Computed values

formula & symmetry & system & method & max. KE of any other atom (E_PKA = 6.91 eV) [eV] & max. KE of any other atom (E_PKA = 8.29 eV) [eV] & max. KE of any other atom (E_PKA = 9.95 eV) [eV] & max. KE of any other atom (E_PKA = 11.9 eV) [eV] \\
\hline
GaP & F-43m & recoiling P atom, bonded to 4 Ga, 144-atom cell at 0 K, kicked about 3° off [-1-1-1], 3° from pointing at a bonded neighbour, on a line that passes 0.1 Å from the Ga atom 2.4 Å ahead & r²SCAN molecular dynamics & 3.6 & 4.5 & 5.6 & 6.9 \\